DFT results

## EtCOOH adsorbed on Si(100)-(2×1), with one Cl on each dimer atom, coverage 0.85 per nm², reacted: 1 of its O on 1 Si, 1 of its C on 1 Si, inserted into a surface bond, and in the surface 1 Si-Si bond opened
ωB97M-V//r2SCAN+rVV10 results
remark: not checked against measurements; other products may be lower
reactive adsorption energy from the gas (negative if exothermic): -0.67 eV

## SiH(NMe2)3 adsorbed on dried amorphous SiO2, with strained, exposed Si and 1.4 free OH per nm², coverage 0.69 per nm², reacted: split into SiC4H13N2 (on O) and C2H6N (on Si), 1 Si-N bond opened
ωB97M-V//r2SCAN+rVV10 results
remark: the same calculation in r2SCAN+rVV10 missed its lab check; one small patch, and a learned potential made the glass; the surface is metastable, as it has a lower form; other products may be lower
reactive adsorption energy from the gas (negative if exothermic): -3.76 eV